Formula & Case & Functional & Remark & Quadrupole coupling C_Q of ¹⁷O [MHz] \\
\hline
amorphous InGaZnO$_{4}$ & O atom (bonded to 1 In, 1 Ga and 2 Zn; 3.19 Å from the defect) at interstitial H (charge -1; as a hydroxyl; nearest metals Ga at 2.4 Å, Ga at 2.5 Å, Zn at 2.8 Å, Ga at 2.9 Å and Ga at 3.1 Å) & HSE06 on r2SCAN geometries & such values missed their lab check; a learned potential made the glass; metals trap two of the electrons, and in HSE06 such forms are almost never as stable as charge +1 & 2.78 \\